compound & space group & functional & remark & formation energy from the elements [eV atom⁻¹] \\
\hline
Al1 C2 Cs1 S6 & #148 & r²SCAN & - & -0.37 \\
Pd1 Sc1 Si1 & #194 & N12 & - & -1.00 \\
Ca5P8 & C2/m & rev-vdW-DF2 & doubtful: it includes the strain energy of another functional's geometry & -0.97 \\
Ag1 As1 Ba1 O4 & #63 & LDA & doubtful: it includes the strain energy of another functional's geometry & -1.82 \\
GaAl2PAs2 & Immm & vdW-DF3-opt2 & - & -0.20 \\
Mn1 S1 Te1 & #216 & r²SCAN & - & -0.38 \\
Co9 Ta2 Ti1 & #164 & HSE06 & - & 0.20 \\
Ba1 Na2 P2 Sr1 & #115 & PBEsol & - & -0.77 \\
Ba1 Pt1 Se1 & #194 & SCAN & doubtful: it includes the strain energy of another functional's geometry & -1.31 \\
Ba6Na2CdIn3 & Immm & HSE06 & doubtful: it includes the strain energy of another functional's geometry & -0.29 \\
Fr1 O4 Ta1 Tl2 & #121 & r²SCAN & - & -1.94 \\
Nb1 Pt1 Rh1 Zn1 & #119 & r²SCAN+SOC & - & -0.63 \\